Compound, Case, Functional, Result
gaseous Co(CF3)(CO)4⁺, "doublet, cation of: tetracarbonyl(trifluoromethyl)cobalt", ωB97X-D3(BJ), zero-point energy 1.269 eV
gaseous SbCl2(NHtBu), name: (tert-butylamido)dichloroantimony, ωB97X-D3(BJ), zero-point energy 3.850 eV
gaseous V(O)Et3⁺, "doublet, rearranged, cation of: triethyloxovanadium", ωB97X-D3(BJ), zero-point energy 5.530 eV
gaseous Ti(OtBu)4⁺, "doublet, cation of: tetrakis(tert-butoxo)titanium", ωB97X-D3(BJ), zero-point energy 13.757 eV
gaseous Ti(tBu)(OMe)3⁺, "doublet, cation of: (tert-butyl)trimethoxotitanium", ωB97X-D3(BJ), zero-point energy 6.698 eV
gaseous La(OH)(OiPr)2⁺, "doublet, cation of: hydroxodiisopropoxolanthanum", ωB97X-D3(BJ), zero-point energy 5.640 eV
gaseous Co(CO)(NO)(py)⁻, "doublet, anion of: carbonyl(nitrosyl)(pyridine)cobalt", ωB97X-D3(BJ), zero-point energy 2.791 eV
gaseous Sc(OAc)3⁺, "doublet, rearranged, cation of: tris(acetato)scandium", ωB97X-D3(BJ), zero-point energy 4.163 eV
gaseous Fe(cod), "name: (1,5-cyclooctadiene)iron", ωB97X-D3(BJ), zero-point energy 4.932 eV
gaseous CuCl(NCMe)⁻, "doublet, rearranged, anion of: (acetonitrile)chlorocopper", ωB97X-D3(BJ), zero-point energy 1.252 eV; lowest harmonic wavenumber 70 cm-1; highest harmonic wavenumber 3114 cm-1
gaseous SiMe3(hfac)⁺, "doublet, in loosely held pieces, cation of: (hexafluoroacetylacetonato)trimethylsilane", ωB97X-D3(BJ), zero-point energy 4.808 eV
gaseous SbH(iPr)2, name: hydridodiisopropylantimony, ωB97X-D3(BJ), zero-point energy 5.317 eV
gaseous BMe2(NiPr2), name: (diisopropylamino)dimethylborane, ωB97X-D3(BJ), zero-point energy 7.529 eV
gaseous CrCp(NH2)⁻, "sextet, anion of: amido(cyclopentadienyl)chromium", ωB97X-D3(BJ), zero-point energy 2.857 eV
gaseous BCl2(NiPr2)⁺, "doublet, cation of: dichloro(diisopropylamino)borane", ωB97X-D3(BJ), zero-point energy 5.527 eV
gaseous Co(C2Me2)(CO)2(NO)⁺, "doublet, cation of: (2-butyne)dicarbonyl(nitrosyl)cobalt", ωB97X-D3(BJ), zero-point energy 2.962 eV